## intermetallic La$_{3}$Mg$_{2}$Pd$_{3}$ (space group P6$_{3}$/mcm)
r²SCAN results
La 5d PDOS per atom integrated over occupied states: 2.3
DOS-weighted average of E − E$_{F}$ over occupied La 5d states: -1.90 eV
La 4f PDOS per atom integrated over occupied states: 0.2
DOS-weighted average of E − E$_{F}$ over occupied La 4f states: -1.96 eV
Pd 4d PDOS per atom integrated over occupied states: 9.3
DOS-weighted average of E − E$_{F}$ over occupied Pd 4d states: -3.33 eV

## TlCuAmSe3 (space group Cmcm)
r2SCAN+rVV10 results
average QTAIM atomic volume of Tl: 28.9 Å3
average QTAIM atomic volume of Cu: 14.0 Å3
average QTAIM atomic volume of Am: 19.8 Å3
average QTAIM atomic volume of Se: 30.3 Å3

## intermetallic BaSr$_{2}$Ga$_{2}$Al$_{3}$ (space group P6$_{3}$/mmc)
r²SCAN results
CIELAB lightness L*: 79
colour parameter a*: 0.00
CIELAB b* (+ yellow, − blue): 4
C* (CIELAB color): 4

## lithium thallium vanadium chloride LiTl$_{2}$VCl$_{6}$ (space group C2/m)
r2SCAN+U+rVV10 results
effective mass of electrons along the crystallographic b axis: 3.8 m_e
electron effective mass along a direction 4° from [101]: 49 m_e

## calcium ruthenium oxide Ca$_{2}$Ru$_{2}$O$_{7}$ (space group Ima2)
r2SCAN shifted to the HSE06 gap results
n(0): 2.76
clamped-ion dielectric permittivity ε(∞): 7.60
real refractive index (589 nm): 3.43
long-wavelength refractive-index anisotropy: 0.131
double refraction for 589 nm light: 0.316
absorption threshold for vertical transitions at α = 1 μm⁻¹: 1.91 eV

## Sr5ZnGa2 (space group I4/mcm)
r²SCAN results
bulk modulus: 24 GPa

## B2 Ge1 La2 O8 (space group Pbcn)
r2SCAN shifted to the HSE06 gap results
n(0): 1.84
clamped-ion dielectric permittivity ε(∞): 3.39
real refractive index (589 nm): 1.86
long-wavelength refractive-index anisotropy: 0.043
double refraction for 589 nm light: 0.046
ν$_{d}$: 57

## C15H11Br2MnN3 (space group C2/c)
HSE06 results
calculated band gap: 2.78 eV

## K2Cd3Br8 (space group C2/m)
r2SCAN+rVV10 results
energy above hull (E$_{hull}$): 34 meV/atom
atomisation energy per atom: 2.68 eV per atom
mass density: 4.09 g/cm3

## CaHf4Ir5 (space group P4/mmm)
r²SCAN results
average QTAIM atomic volume of Ca: 13.2 Å3
average QTAIM atomic volume of Hf: 12.1 Å3
average QTAIM atomic volume of Ir: 24.0 Å3

## N1 S3 Te3 Y8 (space group R-3m)
r2SCAN+rVV10 results
⟨q$_{Bader}$⟩(Y): 1.58 e
⟨q$_{Bader}$⟩(N): -2.16 e
⟨q$_{Bader}$⟩(Te): -1.56 e
⟨q$_{Bader}$⟩(S): -1.92 e

## Ni4As3SeS4 (space group R3)
r²SCAN results
logarithmic derivative of the magnetic moment with respect to volume: 3.52
bulk modulus: 99.3 GPa